First-principles data

When Rh(cyclo[CCHCHCHCH]) adsorbed on Al/Rh-terminated RhAl(110) precovered with 4.9 AlCl per nm² (surface cell area 1.01 nm²) is calculated with rev-vdW-DF2 (remark: an adsorbed state may be short-lived), the d_min(Rh–Al), adsorbate Rh to surface Al is 2.55 Å, the shortest bond from adsorbate Rh to surface Rh is 2.91 Å, the d_min(C–Rh), adsorbate C to surface Rh is 2.07 Å, the max. Rh-C bond length (adsorbate) is 2.32 Å and the length of the longest C-C bond within the adsorbed species is 1.46 Å.